With r2SCAN meta-GGA, we obtain for the H_i–P_Ge complex in Ge (expt. lattice, Q = 0) a Bader partial charge q on one germanium atom lying 6.2 Å from the defect center of -0.01 e.